Formula & System & Functional & Remark & Initial-state Ga 1s core-level shift (CLS) from the mean Ga binding energy in the defect-free film [eV] & Initial-state Ga 1s core-level shift (CLS) from the same atom's binding energy in the pristine structure [eV] \\
\hline
amorphous InGaZnO4 & Ga atom (bonded to 4 O; 3.36 Å from the defect) at interstitial H (charge -1; as H on metal; nearest metals Ga at 1.9 Å, In at 1.9 Å, Ga at 3.2 Å, Ga at 3.2 Å and Ga at 3.4 Å) & r²SCAN & not checked against measurements; a learned potential made the glass; usually not the lowest form at this charge; includes a lasting rearrangement of the glass; without the cell's charged background, about 0.2 eV higher per unit of positive charge; with the core hole its sign may differ & -0.19 & -0.02 \\